{"formula": "Cu5ZnAl", "sg": "Cmcm", "xc": "DFT (r2SCAN)", "ρ × λ (worst axis) [×10⁻¹⁶ Ω m²]": 10.8}
{"formula": "Y2Au6Al", "sg": "P-3m1", "xc": "DFT (r2SCAN)", "ρ × λ (worst axis) [×10⁻¹⁶ Ω m²]": 16.0}
{"formula": "CrFeIr2", "sg": "Pmmm", "xc": "DFT (r2SCAN)", "ρ × λ (worst axis) [×10⁻¹⁶ Ω m²]": 13.8}
{"formula": "Ba2AgAu4Si3", "sg": "P-4m2", "xc": "DFT (r2SCAN)", "ρ × λ (worst axis) [×10⁻¹⁶ Ω m²]": 35.3}